First-principles data

crystal & space group & system & method & remark & result & measured \\
\hline
NiPbH$_{6}$ & R$\bar{3}$m & -1.2% biaxial strain in the (10-10) plane & GGA-PBEsol & - & energy difference ΔE with respect to the unstrained lattice 0.806 meV/atom; mean in-plane normal stress in the tension-positive convention -1.126 GPa & - \\
ordered SnS0.5Se0.5Te & P2 & - & GGA-PBEsol & - & hole eff. mass (directional harmonic avg.) 0.255 m₀; median photon energy hν for optical transitions 1.780 eV & - \\
C$_{4}$H$_{4}$N$_{6}$S$_{2}$ & C2/c & at 2 GPa & HSE06+D3(BJ) & - & electron band mass 4.35 m₀ & - \\
In$_{2}$B$_{3}$N$_{3}$P$_{2}$ & I$\bar{4}$m2 & - & GGA-PBEsol & - & mean atomic volume 12.7 Å³ per atom & - \\
Nb$_{5}$Zn & P4/mmm & - & MACE-MPA-0 (machine-learned potential) & - & lowest optical-branch frequency at the BZ center (negative for an imaginary mode) 43.15 cm^-1 & - \\
γ-MnS & P6$_{3}$mc & at 1 GPa & HSE & not the ground state & largest local magnetic moment (spin contribution) 4.509 μB & MnS (wurtzite, P63mc) at ambient pressure: ordered moment 5 μB (for Mn) \\
Sr3Ta2HfO9 & P-3m1 & - & MACE-MPA-0 (machine-learned potential) & - & bulk modulus B$_{0}$ 167 GPa & - \\
V$_{4}$TiSSe$_{9}$ & P3m1 & - & r2SCAN+rVV10 & - & electronic density of states near the Fermi level (within about 0.4 eV) 0.531 states/eV per atom; spin polarization near the Fermi level 70.82 %; largest local magnetic moment (spin contribution) 1.306 μB & - \\
PtCo4Ni3 & Pmm2 & - & GGA-PBEsol & - & lowest optical-branch frequency at the BZ center (negative for an imaginary mode) 69.26 cm^-1 & - \\
CoTi$_{2}$Se$_{4}$ & C2/m & - & optB88-vdW & - & electronic density of states near the Fermi level (within about 0.2 eV) 0.601 states/eV per atom; spin polarization near the Fermi level -16.28 %; largest local magnetic moment (spin contribution) 0.440 μB & - \\
double perovskite Sr$_{2}$AlNbO$_{6}$ & - & +1.5% biaxial strain in the (001) plane & M06-2X & - & calculated energy band gap 7.86 eV & - \\
C$_{20}$H$_{18}$ & C2 & - & PET-MAD-S 1.6+D3(BJ) (machine-learned potential) & without LO-TO splitting & highest phonon wavenumber at q = 0 (without LO–TO splitting) 3176 cm^-1 & - \\